crystal	system	theory	remark	O 1s BE shift (initial state only) vs. mean O BE of the defect-free film [eV]	ΔE_B(O 1s, initial state) with respect to the same site in the defect-free cell [eV]
amorphous InGaZnO4 (cooled at 3 K/ps)	O atom (bonded to 2 Ga and 1 Zn; 2.43 Å from the defect) at interstitial H (charge -1; as H on metal; nearest metals In at 1.9 Å, In at 2.0 Å, Ga at 2.7 Å, Ga at 2.8 Å and Zn at 3.0 Å)	r2SCAN	not checked against measurements; a learned potential made the glass; usually not the lowest form at this charge; without the cell's charged background, about 0.2 eV higher per unit of positive charge; with the core hole its sign may differ	-0.21	-0.24